Computed values

HSE06-D3(BJ)//r²SCAN+rVV10 predicts that the reaction N-H* + Ru(tmm)(CO)3 → N-Ru(CO)3(tmm·H)* (Ru(tmm)(CO)3 = tricarbonyl(trimethylenemethane)ruthenium) at a full inhibitor layer of pinacolborane (bound by HBpin + H* → BC6H12O2* + H2; 1.7 per nm²) on a-Si3N4 with an areal density of 4.3 per nm² for NH2 and 4.3 per nm² for NH (cell footprint 1.16 nm²) (remark: not checked against measurements; its edge-sharing tetrahedra may be unusually reactive; one patch of a glass that a learned potential made; the slab has a lower form) has a transition-state energy (relative to the separated reactants) of 0.86 eV, an activation barrier (from the adsorbed state) of 1.43 eV, a shift of the transition-state energy by the inhibitor (inhibited less uninhibited surface, each at its best site) of 0.51 eV and a reaction energy (from the separated reactants to the adsorbed products) of 0.32 eV.
transition-state theory on r²SCAN+rVV10 gives the reaction Mo(C6H6)2 → Mo(C6H6)* + C6H6* on clean Cu(111) (0.88 nm² supercell, gas pressure 10 Pa) (remark: this method missed its lab check on sticking probabilities; a by-product's leaving isn't counted; a lower path may exist; a structure isn't fully relaxed; crowded by its periodic images; the product can fall back, so it assumes a further step that takes 1 s; with estimated vibrations) a log10 of the net rate per site in s⁻¹, ignoring competing reactions (150 °C) of -3.2, a log10 of the net rate per site in s⁻¹, ignoring competing reactions (250 °C) of -2.2, a log10 of the net rate per site in s⁻¹, ignoring competing reactions (350 °C) of -2.5 and a log10 of the net rate per site in s⁻¹, ignoring competing reactions (450 °C) of -3.6.
rev-vdW-DF2//r²SCAN+rVV10 gives HfCl4 adsorbed on a full inhibitor layer of methanethiol (bound by MeSH + OH* → CH3S* + H2O; 3.3 per nm²) on amorphous HfO2 with 6.7×10¹⁴ OH/cm² (cell footprint 1.19 nm²) (remark: not checked against measurements; includes a rearrangement of the surface; one patch of a glass that a learned potential made) a molecular adsorption energy (negative if bound) of -1.26 eV.
r²SCAN+rVV10 gives bis(ethylcyclopentadienyl)ruthenium adsorbed on a full inhibitor layer of p-toluidine (bound by toluidine → C7H8N* + ½ H2; 1.9 per nm²) on clean Ru(0001) (cell footprint 1.57 nm²) a shortest distance from the molecule's H to an inhibitor's H of 2.15 Å, a height of the precursor's Ru above the undisturbed layer's top heavy atom of 3.2 Å and a net Bader charge of the adsorbed molecule of -0.01 e.
transition-state theory on r²SCAN+rVV10 gives the reaction GaCl3 → GaCl2* + Cl* at a full inhibitor layer of butanethiol (bound by BuSH → C4H9S* + ½ H2; 5.6 per nm²), less one molecule per cell, on clean TiN(100) (1.78 nm² supercell, gas pressure 10 Pa) (remark: not checked against measurements; from a constrained structure, not a true saddle; other bonds change too; the reference layer relaxed to a lower form; the top may be a constrained point on the way into the layer; with estimated vibrations) a log10 of the prefactor of the reaction from the adsorbed state in s⁻¹ (250 °C) of 12.1 and a log10 of the rate constant of the reaction from the adsorbed state in s⁻¹ (250 °C) of 6.1.
transition-state theory on optB88-vdW//r²SCAN+rVV10 predicts that the reaction Hf(NMe2)4 → C8H23HfN4* + H* (by C-H scission; Hf(NMe2)4 = tetrakis(dimethylamido)hafnium) at a full inhibitor layer of aniline (bound by aniline → C6H6N* + ½ H2; 3.4 per nm²), less one molecule per cell, on bare W-terminated WC(0001) (0.88 nm² supercell, gas pressure 10 Pa) (remark: not checked against measurements; crowded by its periodic images; the layer has a lower form; with estimated vibrations) has a Arrhenius activation energy of the reaction from the adsorbed state (250 °C) of 0.32 eV and a log10 of the rate constant of the reaction from the adsorbed state in s⁻¹ (250 °C) of 5.2.
transition-state theory on rev-vdW-DF2//r²SCAN+rVV10 predicts that the reaction Ru(EtCp)* + H2 → RuH(EtCp)* + H* (with that H on an atom that held the fragment) on a-SiO2 at 4.1 OH nm⁻² with surface-bound O-Ru(EtCp)* from the Ru(EtCp)(pyrrolyl) + O-H* ligand-exchange step with pyrrole elimination (1.45 nm² supercell, gas pressure 10 Pa) (remark: not checked against measurements; no saddle was found; one patch of a glass that a learned potential made; the precursor's own reaction is doubtful; the product can fall back, so it assumes a further step that takes 1 s; the slab has a lower form) has a log10 of the net rate per site in s⁻¹, ignoring competing reactions (150 °C) of -17.9, a log10 of the net rate per site in s⁻¹, ignoring competing reactions (250 °C) of -16.5, a log10 of the net rate per site in s⁻¹, ignoring competing reactions (350 °C) of -15.6 and a log10 of the net rate per site in s⁻¹, ignoring competing reactions (450 °C) of -14.9.
r²SCAN+rVV10 gives the reaction MoCl5 → MoCl4* + Cl* at a full inhibitor layer of pyridine (bound by pyridine → C5H4N* + ½ H2; 4.2 per nm²), less one molecule per cell, on clean Pt(111) (cell footprint 1.67 nm²) (remark: not checked against measurements; an unconfirmed saddle; the inhibitors move aside, over an unknown barrier) a transition-state energy (relative to the separated reactants) of -2.30 eV, an activation barrier (from the adsorbed state) of 0.11 eV and a shift of the transition-state energy by the inhibitor (inhibited less uninhibited surface, each at its best site) of 0.80 eV.